DFT results

r²SCAN molecular dynamics predicts that the recoil ejection of H from the surface of Si(110) with H beyond one per top Si atom, the excess being 6.4 per nm² (kick along the outward normal to the H atom, which has 1 H-Si bond to the surface and is outermost, 1.25 nm² cell at 0 K, one trajectory after a recoil of 4.058 eV) has a strongest attractive force pulling the hydrogen atom back towards the surface of 3.09 eV/Å, a H height change z − z_0 at the peak restoring force of 0.62 Å, an exit angle relative to the surface normal as the hydrogen breaks free of 29 deg, a lateral kinetic energy of the H atom as it clears the surface of 0.06 eV, a slab kinetic energy as the H atom clears the surface of 0.07 eV and a largest slab-atom displacement at the moment the ejected H comes clear of 0.21 Å. r²SCAN molecular dynamics predicts that the recoil ejection of H from the surface of OH/H-terminated Si0.5Ge0.5(100), OH on dimer Si and H on dimer Ge, on alternate sides of the row (kick along the outward normal to the H atom, which has 1 H-Ge bond to the surface and lies 0.64 Å below the highest atom, 1.22 nm² cell at 0 K, one trajectory after a recoil of 3.315 eV) has a strongest attractive force pulling the hydrogen atom back towards the surface of 2.58 eV/Å, a H height change z − z_0 at the peak restoring force of 0.53 Å, an exit angle relative to the surface normal as the hydrogen breaks free of 28 deg, a lateral kinetic energy of the H atom as it clears the surface of 0.05 eV, a slab kinetic energy as the H atom clears the surface of 0.02 eV and a largest slab-atom displacement at the moment the ejected H comes clear of 0.07 Å.